Simulation summary

formula	symmetry	system	theory	remark	electron spin polarization in an energy window around EF [%]	largest atomic spin magnetic moment [μB]
MnAlTe4	P2/m	sheet, 2 layers	rev-vdW-DF2	-	4.07	2.914
Rh4RuV3	Amm2, orthorhombic	Ti_V (site 1 of 3), substitution level 1/12	HSE06	-	11.67	2.021
CuK2O2	I4/mmm, tetragonal	(100) slab, 7.7-Å-thick slab	r2SCAN	-	-99.85	0.540
NiRhRu4	P3m1, trigonal	(11-20) slab, 5.3-Å-thick slab	r2SCAN	doubtful	1.00	1.391